First-principles data

We ran DFT-r2SCAN on the (10-1) surface of Na2BeO2 [C2/m] and found that its surface energy γ is 0.44 J m⁻².
We ran DFT-r2SCAN on fcc nickel (nonmagnetic calculation) and found that its formation energy per atom is 0.13 eV per atom.
When lithium nitride (Li<sub>5</sub>N) [Immm, no. 71] is calculated with DFT-r2SCAN, the density ρ is 0.95 g/cc, the energy relative to competing phases is 138 meV per atom, the cohesive energy of the solid is 2.27 eV per atom and the density of states at the Fermi level is 0.17 per eV per atom.
When Ni<sub>2</sub>Bi intermetallic [Cmcm, no. 63] is calculated with r2SCAN+rVV10, the formation energy per atom is 0.09 eV per atom.